Calculations on tetragonal CdCu2SiTe4 [No. 121] (gap: HSE06, wavelength: 589, thickness: 500) with r²SCAN with independent particles and HSE06's gap yield a spread of the onset of absorption between polarisations of 0.03 eV, an absorption coefficient at 589 nm of 18.40 per μm, a limiting solar efficiency of a film 500 nm thick of 31.3 % and an electronic permittivity by independent particles of 9.51.